Computed values

Pt3Ni5 [I-4m2]; PET-OMat-S (machine-learned potential); Voigt–Reuss–Hill shear modulus 82.33 GPa; Young's modulus (Voigt–Reuss–Hill average) 218.3 GPa; elastic constant C11 276.3 GPa; elastic constant C12 175.4 GPa; elastic constant C13 171.4 GPa; elastic constant C33 293.8 GPa
AgZn4As3 (silver zinc arsenide) [R-3m]; PET-OMAD-S (machine-learned potential); Voigt–Reuss–Hill shear modulus 14.84 GPa; Young's modulus (Voigt–Reuss–Hill average) 41.41 GPa; elastic constant C11 98.61 GPa; elastic constant C12 61.36 GPa; elastic constant C13 46.05 GPa; elastic constant C33 92.66 GPa
B2AsBi [R3m]; GGA-PBEsol; Voigt–Reuss–Hill shear modulus 82.32 GPa; Young's modulus (Voigt–Reuss–Hill average) 195.2 GPa; elastic constant C11 218.2 GPa; elastic constant C12 48.90 GPa; elastic constant C13 36.26 GPa; elastic constant C33 251.8 GPa
B4BiAsSb2 [Amm2]; MACE-MPA-0 (machine-learned potential); Voigt–Reuss–Hill shear modulus 47.29 GPa; Young's modulus (Voigt–Reuss–Hill average) 122.7 GPa; VRH Poisson's ratio 0.297; longitudinal wave velocity of the polycrystalline aggregate 4.964 km/s; transverse sound velocity v_t of the polycrystalline aggregate 2.668 km/s; θ_D^el 339.5 K
Ni2Rh2Al5Si3 (nickel rhodium aluminum silicide) [Fmm2]; PET-OMat-S (machine-learned potential); Voigt–Reuss–Hill shear modulus 37.89 GPa; Young's modulus (Voigt–Reuss–Hill average) 103.5 GPa; VRH Poisson's ratio 0.366; longitudinal wave velocity of the polycrystalline aggregate 6.023 km/s; transverse sound velocity v_t of the polycrystalline aggregate 2.770 km/s; θ_D^el 375.1 K
ordered In0.25Ga0.5Al0.25As [P-42m]; HSE (remark: doubtful: the result may have an error that comes from the set-up or the analysis); Voigt–Reuss–Hill shear modulus 41.54 GPa; Young's modulus (Voigt–Reuss–Hill average) 105.4 GPa; elastic constant C11 113.0 GPa; elastic constant C12 56.19 GPa; elastic constant C13 57.07 GPa; elastic constant C33 116.5 GPa
Cu2CdSnTe4 (copper cadmium tin telluride) [Aem2]; PET-OMAD-S (machine-learned potential); Voigt–Reuss–Hill shear modulus 13.49 GPa; Young's modulus (Voigt–Reuss–Hill average) 36.92 GPa; frequency of the highest optical mode at Γ in the computed cell 193.5 cm-1; energy relative to the ordered I-42m structure 47.95 meV/atom; VRH Poisson's ratio 0.368; longitudinal wave velocity of the polycrystalline aggregate 3.265 km/s
RuNi7Si8 [Cm]; PET-OMat-S (machine-learned potential); Voigt–Reuss–Hill shear modulus 69.72 GPa; Young's modulus (Voigt–Reuss–Hill average) 183.9 GPa; VRH Poisson's ratio 0.319; longitudinal wave velocity of the polycrystalline aggregate 6.512 km/s; transverse sound velocity v_t of the polycrystalline aggregate 3.360 km/s; θ_D^el 484.2 K